1. interstitial H in a non-crystalline In-Ga-Zn mixed oxide (In:Ga:Zn = 10:1:1 by moles of metal): DD-PBE0 + transition-state theory with r²SCAN prefactors (remark: a learned potential made the glass; the activation energy is too high, to judge by measurements) σEa of the defect diffusion coefficient over samples, charge +1, 100 to 400 °C 0.16 eV
2. interstitial H in non-crystalline In-Sn oxide of metal ratio In:Sn = 5:1: DD-PBE0 + transition-state theory with r²SCAN prefactors (remark: a learned potential made the glass; the activation energy is too high, to judge by measurements on In-Ga-Zn oxides) σEa of the defect diffusion coefficient over samples, charge +1, 100 to 400 °C 0.10 eV